We ran DFT-LDA on BaPbH4 in No. 187 (on the lattice of SrPbH4) and found that its mean distance to the nearest neighbour is 2.337 Å and its mean distance from the Ba site to its 3 nearest neighbours is 2.300 Å.

We ran r2SCAN meta-GGA on SrAs2V2O8 in No. 148 and found that its net moment is 0.0 μB/atom.

When Cu2CdSnO4 in No. 164 is calculated with DFT-LDA, the density of states within about 0.4 eV of the Fermi level is 0.438 states/eV per atom and the largest spin moment on one atom is 0.000 μB.

When LaLuO3 in No. 156 is calculated with SevenNet-l3i5 (machine-learned potential) (remark: without LO-TO splitting), the top optical phonon is 509 cm-1.

We ran DFT-LDA on NbW2CN2 in No. 187 (+1.2% uniaxial strain along [0001]) and found that its lattice constant a is 2.880 Å, its lattice constant c is 8.572 Å, its density is 13.50 g/cm³, its mean distance to the nearest neighbour is 2.183 Å, its shortest distance from Nb to its first shell of neighbours is 2.224 Å and its longest distance from Nb to its first shell of neighbours is 2.224 Å.

When AgNbS3 in No. 146 (R3 order with 50% unlike pairs) is calculated with HSE06@PBE, the computed band gap is 0.8 eV.

We ran GFN1-xTB (tight binding) on HfSi5C6 in No. 156 (remark: doubtful) and found that its hole mass (harmonic mean over directions) is 2.015 m_e.

We ran GGA-PBE on CoNi2Cu in No. 160 (-1.2% uniaxial strain along [11-20]) and found that its mean transverse strain is 0.344 %.

When ZnTlGaO4 in No. 160 (-1% uniaxial strain along [11-20]) is calculated with vdW-DF-cx, the computed smallest direct gap is 0.345 eV.

We ran GGA-PBEsol on Tl8C4Te2SeS in No. 160 (+2% biaxial strain in the (11-20) plane) and found that its energy relative to the unstrained cell is 4.726 meV/atom and its mean in-plane stress, positive in tension is 1.554 GPa.

When PdAgNiIn in No. 156 is calculated with PET-OMat-S (machine-learned potential), the energy of formation is 0.0 eV/atom.

We ran GGA-PBEsol on InAlO3 in No. 194 (-0.5% uniaxial strain along [0001]) and found that its lowest optical phonon at the zone centre (negative if imaginary) is 91.62 cm⁻¹, its mean electronic relative permittivity is 3.948, its long-wavelength refractive index (mean over directions) is 1.987 and its birefringence (extraordinary less ordinary index) is -0.053.